Calculated properties

* NaNCO (Cmcm, no. 63): DFT (PBEsol) static dielectric constant 5.6
* rocksaline MgMoN₂, (101̄0)-plane biaxial strain: +4.5%: DFT (PBEsol) static dielectric constant 18.0
* RbClF (I4/mmm, no. 139): DFT (r2SCAN) static dielectric constant 7.7
* RbKAlF₅ (Pmmm, no. 47), sheared by +3% between the [010] and [100] axes: DFT (r2SCAN) static dielectric constant 5.1
* Ca3Ga2P4 (C2/c): DFT (r2SCAN) static dielectric constant 18.6
* InAl₄SbP₄ (Cm, no. 8): DFT (PBEsol) (remark: doubtful) static dielectric constant 12.0
* Sr₂ScAgF₈ (I4/mmm, no. 139): DFT (r2SCAN) static dielectric constant 9.3
* Na5HBr3F (Cm): DFT (r2SCAN) static dielectric constant 11.7
* MgHgZn₃S₅ (R3m, no. 160): DFT (PBEsol) (remark: doubtful) static dielectric constant 10.4
* KNa₂PO₃S (Cm, no. 8), under biaxial strain of -1.5% in the (001) plane, other dimensions fixed: DFT (PBEsol) static dielectric constant 6.8
* Cd₂Zn₄Se₄STe (P1, no. 1), in the unit cell of Mg₂Zn₄Se₄STe: DFT (PBEsol) (remark: doubtful) static dielectric constant 10.2
* Mg5Se2STe2 (Cm): DFT (PBEsol) static dielectric constant 7.7
* CsLaTe₂O₈ (P3̄m1, no. 164): DFT (r2SCAN) static dielectric constant 7.7
* BaHOBr (P6₃mc, no. 186): r²SCAN+D3(BJ) static dielectric constant 6.7
* CuScS₂ (I4̄2d, no. 122): DFT (PBEsol) static dielectric constant 11.5
* Mg₃Te₂S (Cc, no. 9), (001)-plane biaxial strain: +1.5%: DFT (r2SCAN) static dielectric constant 7.4